Computed values

Formula  Method  Remark  Common logarithm of the doping limit per cubic centimetre
GaAs–40% GaP solid solution with 10^19.05 cm⁻³ Be doping, grown at 850 °C (anion share 0.7)  VASP (PBEsol)  in holes, at the solubility limit  20.57